| Formula | Method | Remark | Distance to the nearest Rh atom (at its lowest site) [Å] | Height above the clean surface's outermost atom (at its lowest site) [Å] | Bader charge (at its lowest site) [e] | Magnitude of its Hirshfeld spin moment (at its lowest site) [μB] |
|---|---|---|---|---|---|---|
| isolated Mo adatom on Rh(110) | PBEsol | the adatom is metastable, as it's lower once it enters or rearranges the surface | 2.43 | 1.14 | 0.70 | 0.00 |